Computed values

| Crystal | Symmetry | Theory | Volume [Å³/atom] |
|---|---|---|---|
| Sr2AuZn3 | Imm2 | r2SCAN meta-GGA | 25.0 |
| MgO4 | P2/m | BEEF-vdW | 12.8 |